| Compound | Space group | System | Theory | Average volume per atom [Å^3/atom] |
|---|---|---|---|---|
| monoclinic Al$_5$AsGaN$_5$ | Cm | - | OFR2 | 12 |
| monoclinic BeCu$_2$GeSSe$_3$ | Cm | - | SOGGA | 19 |
| trigonal BaHfO$_8$V$_2$ | P$\bar{3}$m1 | -1% isotropic strain within the (10$\bar{1}$0) plane | r²SCAN | 16 |
| tetragonal Al$_2$PtSrZn | I4mm | - | r2SCAN-L | 20 |